Within PET-OMat-S (machine-learned potential), Ta2CoCuSn2 (P3m1) is found to have a bulk modulus of 131 GPa.